First-principles data

tetragonal Ga2GeTe (211) in #122 / r2SCAN+rVV10 / specific surface energy: 0.76 J m⁻²
orthorhombic MgBeSiO4 in #62 / r2SCAN / high-frequency dielectric constant: 2.72 / lowest optical phonon frequency at Γ: 89 cm⁻¹ / highest Γ-point phonon frequency including LO–TO splitting: 1154 cm⁻¹
monoclinic TiNbVO6 in #7 / r2SCAN / atomic volume: 10.8 Å^3/atom
triclinic Gd3Y5O12 in #1 / r2SCAN with the gap of HSE06, with independent particles / k (film, λ = 193 nm): 0.28 / thin-film refractive index (n) at λ = 193 nm: 2.58